Calculated properties

## glassy Hf0.54Si0.24Al0.11Ti0.11O1.945
r²SCAN+rVV10 results
remark: a learned potential made the glass
mean Z*_Al: 3.02 e
mean Z*_Hf: 4.82 e
mean Z*_O: -2.20 e
mean Z*_Si: 3.58 e
mean Z*_Ti: 4.43 e

## glassy Zn0.71Sn0.29O1.29
r²SCAN+rVV10 results
remark: a learned potential made the glass; this method failed its lab check; its conductivities tend to be low
κ at 300 K in the Allen-Feldman model: 0.815 W m-1 K-1
300 K thermal diffusivity: 0.301 mm²/s